DFT results

| Compound | Case | Method | Remark | Saddle-point energy with respect to the gaseous reactant [eV] |
|---|---|---|---|---|
| reaction Ru(cymene)(tmm)* → Ru(CH2C(CH)CH2)(cymene)* + H* on Ru(0001) precovered with 5.0 H per nm² | 1.59 nm² cell, cymene: p-cymene, tmm: trimethylenemethane | r2SCAN+rVV10//rev-vdW-DF2 | the same calculation in rev-vdW-DF2 missed its lab check on clean surfaces' barriers; the search may have missed a lower arrangement of the layer; any barrier to entering the layer is left out | -1.32 |